DFT results

r2SCAN+rVV10 gives Cd₄Se₃S [Pmn2₁] a formation energy of -0.7 eV per atom.
r2SCAN+rVV10 gives TiSi₆(BH₄)₄F₂₄ [C2] a formation energy of -2.0 eV per atom.